Simulation summary

Within optB86b-vdW on r2SCAN geometries, a Si substitutional on Al (Si_Al) in ruthenium aluminide (Pm-3m) (rich limits from the elemental reference phases or the onset of spontaneous vacancy formation, neglecting secondary compound phases) (remark: not checked against measurements) is found to have a heat of solution of bulk silicon at the Ru-rich limit of -1.63 eV and a heat of solution of bulk silicon at the Al-rich limit of -0.37 eV.